First-principles data

Formula & Case & Method & Remark & Result \\
\hline
GaN(0001), with three F for every four top Ga atoms & etch step *GaF + HCl(g) → *GaF-Cl + H (on 1 N), where Cl is shared with Ga (HCl splitting its H-Cl bond), at a site where one Ga atom starts bonded to F at 1.77, N at 1.95, N at 1.97, N at 1.97 Å, 1.05 nm² cell & rev-vdW-DF2//r2SCAN+rVV10 & not checked against measurements; other bonds change too; the polar slab has an unscreened field & reaction energy (from the separated reactants to the product) -0.88 eV \\
hydroxylated anatase TiO$_{2}$(001), OH_t density = 4.7 nm⁻² (t = terminal) & reaction O-H* + SiH2Cl2 → O-SiH2Cl* + HCl (first ligand exchange), 1.28 nm² cell & ωB97M-V//r2SCAN+rVV10 & not checked against measurements; other bonds change too & reaction energy (from the separated reactants to the separated products) 0.11 eV \\
the reaction Al(Me-amd)(CH3)* → Al(CH3)* + Me-amd* on Al/Cu-terminated η2-CuAl(001) (axes b < c < a) & Me-amd: N,N'-dimethylacetamidinate & r2SCAN+rVV10//rev-vdW-DF2 & this method puts whole depositions too far uphill & reaction energy (each species adsorbed separately) 0.66 eV \\
glassy Ta$_{3}$N$_{5}$ & reaction Ta-N + HCl → Ta-Cl + H-N of one molecule with one Ta-N bond, lowest found in a search over such bonds & r2SCAN+rVV10 & this method missed its lab check on reaction energies; a learned potential made the glass; the search is unsure in glasses with a metal; the attacked bond doesn't fully break & reaction energy (from the free gas and the empty glass, negative if favourable) -1.15 eV \\